beta-trisilicon tetranitride (space group P6_3/m, hexagonal), In_Si, 1E20 defects/cm3 of charge -3, In shifted off its lattice site (interstitial-like, adjacent vacancy), phonon scattering by carriers not included / r²SCAN + T-matrix and Boltzmann transport (remark: this method missed its lab check on dopants that give free carriers; the defect's scattering is probably a little low; this method makes the pure crystal's conductivity far too high) / lattice thermal conductivity at 300 K (perpendicular to c) 49.2 W/(m K) / lattice thermal conductivity at 300 K (along c) 79.9 W/(m K)
C (space group Fd-3m), Cu on C's site, neutral, 3 unpaired electrons / HSE06 (partly with r²SCAN force constants) + T-matrix and Boltzmann transport (remark: the same calculation in r2SCAN missed its lab check; leaves out scattering by the defect's spin or reorientation; from a small supercell, whose images affect the defect strongly) / lattice thermal conductivity at 300 K (1e17 defects/cm³) 2590 W/(m K) / lattice thermal conductivity at 300 K (1e18 defects/cm³) 2430 W/(m K) / lattice thermal conductivity at 300 K (1e19 defects/cm³) 1730 W/(m K) / lattice thermal conductivity at 300 K (1e20 defects/cm³) 644 W/(m K)
4H-SiC (space group P63mc), Se on C's site, 4H polytype, hexagonal (h) C site, charge +2, no free-carrier scattering, averaged over directions / r²SCAN + T-matrix and Boltzmann transport (remark: this method missed its lab check on dopants that give free carriers; the defect's scattering is probably a little low; rough, as it's largely extrapolated to long waves) / lattice thermal conductivity at 300 K (1e21 defects/cm³) 69.5 W/(m K)
cubic boron monoarsenide, F_As, q = +1, S = 1/2, F relaxed off-site, no electron-phonon scattering, defect density 1e20 cm⁻³ / PBEsol (partly with r²SCAN force constants) + T-matrix and Boltzmann transport (remark: the same calculation in r2SCAN missed its lab check on dopants that give free carriers; leaves out scattering by the defect's spin or reorientation; from a small supercell, whose images affect the defect strongly) / lattice thermal conductivity at 300 K (with only the defect's mass change) 233 W/(m K) / lattice thermal conductivity at 300 K (with only the defect's force-constant change) 83.3 W/(m K)
w-indium(III) nitride, Mg_In, -1 charge state, 1 × 10²⁰ defects per cm³, excluding scattering by free carriers, isotropic average / PBEsol (partly with r²SCAN force constants) + T-matrix and Boltzmann transport (remark: the same calculation in r2SCAN missed its lab check on dopants that give free carriers; the host's gap nearly or wholly closes in this functional) / lattice thermal conductivity at 300 K (with only the defect's mass change) 68.3 W/(m K)
alpha-aluminium oxide (space group R-3c, rhombohedral), Be_Al, orientationally averaged, 1×10²⁰ cm⁻³ defects in the -1 charge state, Be displaced from the lattice site on relaxation, without phonon–carrier scattering / HSE06 (partly with r²SCAN force constants) + T-matrix and Boltzmann transport (remark: the same calculation in r2SCAN missed its lab check on dopants that give free carriers; the defect's scattering is probably a little low) / lattice thermal conductivity at 300 K (with only the defect's force-constant change) 32.4 W/(m K)
wurtzite beryllia (space group P6_3mc, hexagonal), Cr_Be, defect conc. 1E20/cm3, q = -1, 5 unpaired e⁻, excl. free-carrier scattering / r²SCAN + T-matrix and Boltzmann transport (remark: this method missed its lab check on dopants that give free carriers; the defect's scattering is probably a little low; leaves out scattering by the defect's spin or reorientation) / lattice thermal conductivity at 300 K (perpendicular to c) 145 W/(m K) / lattice thermal conductivity at 300 K (along c) 151 W/(m K)
zinc-blende GaSb (space group F-43m), B on Sb's site, charge -2, no free-carrier scattering, 1e20 defects/cm³ / r²SCAN + T-matrix and Boltzmann transport (remark: this method missed its lab check on dopants that give free carriers; the defect's scattering is probably a little low) / lattice thermal conductivity at 300 K (free paths limited by boundaries to 20 nm) 3.44 W/(m K) / lattice thermal conductivity at 300 K (free paths limited by boundaries to 100 nm) 7.02 W/(m K) / lattice thermal conductivity at 300 K (free paths limited by boundaries to 1000 nm) 14.2 W/(m K)
MgO (space group Fm-3m), P on Mg's site, charge +1, no free-carrier scattering, 1e20 defects/cm³ / HSE06 (partly with r²SCAN force constants) + T-matrix and Boltzmann transport (remark: the same calculation in r2SCAN missed its lab check on dopants that give free carriers; the defect's scattering is probably a little low) / lattice thermal conductivity at 300 K (free paths limited by boundaries to 20 nm) 15.6 W/(m K) / lattice thermal conductivity at 300 K (free paths limited by boundaries to 100 nm) 23.6 W/(m K) / lattice thermal conductivity at 300 K (free paths limited by boundaries to 1000 nm) 31.9 W/(m K)
diamond cubic elemental silicon, Se_Si, net charge +2 per defect, number density 1 x 10^20/cm^3, scattering by free charge carriers excluded / r²SCAN + T-matrix and Boltzmann transport (remark: this method missed its lab check on dopants that give free carriers) / lattice thermal conductivity at 300 K (with only the defect's mass change) 98.7 W/(m K) / lattice thermal conductivity at 300 K (with only the defect's force-constant change) 132 W/(m K)
beta-gallia, Ca_Ga, octahedral Ga site, -1 charge state, free-carrier scattering neglected, directionally averaged / HSE06 (partly with r²SCAN force constants) + T-matrix and Boltzmann transport (remark: the same calculation in r2SCAN missed its lab check on dopants that give free carriers; the defect's scattering is probably a little low) / lattice thermal conductivity at 300 K (1e17 defects/cm³) 16.2 W/(m K) / lattice thermal conductivity at 300 K (1e18 defects/cm³) 16.2 W/(m K) / lattice thermal conductivity at 300 K (1e19 defects/cm³) 16.1 W/(m K) / lattice thermal conductivity at 300 K (1e20 defects/cm³) 14.8 W/(m K) / lattice thermal conductivity at 300 K (1e21 defects/cm³) 9.96 W/(m K)
IGZO (ZnInGaO4) (space group R3m, rhombohedral), Zr_In, ordered approximant, net defect charge +1 e, 1×10²⁶ defects/m³, e-ph scattering omitted / HSE06 (partly with r²SCAN force constants) + T-matrix and Boltzmann transport (remark: the same calculation in r2SCAN missed its lab check on dopants that give free carriers; the defect's scattering is probably a little low; the change in the bonds probably reaches beyond the atoms calculated; the real, disordered material conducts heat much less well) / lattice thermal conductivity at 300 K (perpendicular to c) 26.3 W/(m K) / lattice thermal conductivity at 300 K (along c) 18.1 W/(m K)
c-boron nitride, C_B, neutral charge state with 1 unpaired electron / PBEsol (partly with r²SCAN force constants) + T-matrix and Boltzmann transport (remark: the same calculation in r2SCAN missed its lab check; leaves out scattering by the defect's spin or reorientation) / lattice thermal conductivity at 300 K (1e17 defects/cm³) 868 W/(m K) / lattice thermal conductivity at 300 K (1e18 defects/cm³) 864 W/(m K) / lattice thermal conductivity at 300 K (1e19 defects/cm³) 828 W/(m K) / lattice thermal conductivity at 300 K (1e20 defects/cm³) 625 W/(m K) / lattice thermal conductivity at 300 K (1e21 defects/cm³) 301 W/(m K)
alpha-gallium(III) nitride, P_N, neutral, defect concentration 1 × 10²⁰ cm⁻³ / HSE06 (partly with r²SCAN force constants) + T-matrix and Boltzmann transport (remark: the same calculation in r2SCAN missed its lab check) / lattice thermal conductivity at 300 K (perpendicular to c) 164 W/(m K) / lattice thermal conductivity at 300 K (along c) 162 W/(m K)
zinc-blende AlAs (space group F-43m), Si on As's site, charge -1, no free-carrier scattering, 1e20 defects/cm³ / r²SCAN + T-matrix and Boltzmann transport (remark: this method missed its lab check on dopants that give free carriers) / lattice thermal conductivity at 300 K (with only the defect's mass change) 64.7 W/(m K)
zinc-blende InAs (space group F-43m), Li on In's site, charge -2, no free-carrier scattering, 1e20 defects/cm³ / r²SCAN + T-matrix and Boltzmann transport (remark: this method missed its lab check on dopants that give free carriers; the change in the bonds probably reaches beyond the atoms calculated; the host's gap nearly or wholly closes in this functional) / lattice thermal conductivity at 300 K (with only the defect's mass change) 18.6 W/(m K)
B3 aluminium antimonide, Ge_Sb, net charge -1 per defect, number density 1 x 10^20/cm^3, scattering by free charge carriers excluded / r²SCAN + T-matrix and Boltzmann transport (remark: this method missed its lab check on dopants that give free carriers) / lattice thermal conductivity at 300 K (with only the defect's mass change) 42.4 W/(m K)
zinc blende gallium(III) arsenide (space group F-43m, cubic), C_Ga, neutral charge state with 1 unpaired electron / PBEsol (partly with r²SCAN force constants) + T-matrix and Boltzmann transport (remark: the same calculation in r2SCAN missed its lab check; leaves out scattering by the defect's spin or reorientation; the change in the bonds probably reaches beyond the atoms calculated; from a small supercell, whose images affect the defect strongly) / lattice thermal conductivity at 300 K (1e17 defects/cm³) 35.9 W/(m K) / lattice thermal conductivity at 300 K (1e18 defects/cm³) 35.8 W/(m K) / lattice thermal conductivity at 300 K (1e19 defects/cm³) 34.3 W/(m K) / lattice thermal conductivity at 300 K (1e20 defects/cm³) 26.0 W/(m K) / lattice thermal conductivity at 300 K (1e21 defects/cm³) 12.3 W/(m K)
rutile GeO2 (space group P42/mnm), C on O's site, neutral, 1e20 defects/cm³, averaged over directions / HSE06 (partly with r²SCAN force constants) + T-matrix and Boltzmann transport (remark: the same calculation in r2SCAN missed its lab check; the change in the bonds probably reaches beyond the atoms calculated) / lattice thermal conductivity at 300 K (with only the defect's mass change) 52.3 W/(m K) / lattice thermal conductivity at 300 K (with only the defect's force-constant change) 45.9 W/(m K)
zinc blende Ge0.5Si0.5 (space group F-43m, cubic), Zn_Si, ordered approximant, net defect charge -2 e, e-ph scattering omitted / PBEsol (partly with r²SCAN force constants) + T-matrix and Boltzmann transport (remark: the same calculation in r2SCAN missed its lab check on dopants that give free carriers; the real, disordered material conducts heat much less well) / lattice thermal conductivity at 300 K (1e17 defects/cm³) 108 W/(m K) / lattice thermal conductivity at 300 K (1e18 defects/cm³) 106 W/(m K) / lattice thermal conductivity at 300 K (1e19 defects/cm³) 88.7 W/(m K) / lattice thermal conductivity at 300 K (1e20 defects/cm³) 52.3 W/(m K) / lattice thermal conductivity at 300 K (1e21 defects/cm³) 22.7 W/(m K)
bixbyite indium sesquioxide (space group Ia-3, cubic), Al_i, net charge +3 per defect, number density 1 x 10^20/cm^3, scattering by free charge carriers excluded / r²SCAN + T-matrix and Boltzmann transport (remark: this method missed its lab check on dopants that give free carriers; the defect's scattering is probably a little low) / lattice thermal conductivity at 300 K (with only the defect's force-constant change, as if it had no mass) 8.90 W/(m K)
monoclinic hafnium dioxide (space group P2_1/c, monoclinic), W_Hf, defect charge +2, excluding free-carrier scattering, n_def = 1×10²⁰ cm⁻³, cell with a < b < c / HSE06 (partly with r²SCAN force constants) + T-matrix and Boltzmann transport (remark: the same calculation in r2SCAN missed its lab check on dopants that give free carriers; the defect's scattering is probably a little low; the change in the bonds probably reaches beyond the atoms calculated; the host's anharmonic force constants fit less well than usual) / lattice thermal conductivity at 300 K (along a) 12.3 W/(m K) / lattice thermal conductivity at 300 K (along b) 13.1 W/(m K) / lattice thermal conductivity at 300 K (perpendicular to a and b) 10.5 W/(m K)
wurtzite aluminium nitride, Cl_N, neutral, Cl relaxed off-center, defect concentration 1 × 10²⁰ cm⁻³, directionally averaged / HSE06 (partly with r²SCAN force constants) + T-matrix and Boltzmann transport (remark: the same calculation in r2SCAN missed its lab check; the change in the bonds probably reaches beyond the atoms calculated) / lattice thermal conductivity at 300 K (free paths limited by boundaries to 20 nm) 24.5 W/(m K) / lattice thermal conductivity at 300 K (free paths limited by boundaries to 100 nm) 44.0 W/(m K) / lattice thermal conductivity at 300 K (free paths limited by boundaries to 1000 nm) 61.1 W/(m K)
zinc blende indium(III) phosphide (space group F-43m, cubic), Cl_P, q = +2, without phonon-carrier scattering / PBEsol (partly with r²SCAN force constants) + T-matrix and Boltzmann transport (remark: the same calculation in r2SCAN missed its lab check on dopants that give free carriers; the defect's scattering is probably a little low) / lattice thermal conductivity at 300 K (1e17 defects/cm³) 50.8 W/(m K) / lattice thermal conductivity at 300 K (1e18 defects/cm³) 48.0 W/(m K) / lattice thermal conductivity at 300 K (1e19 defects/cm³) 35.8 W/(m K) / lattice thermal conductivity at 300 K (1e20 defects/cm³) 18.5 W/(m K) / lattice thermal conductivity at 300 K (1e21 defects/cm³) 8.07 W/(m K)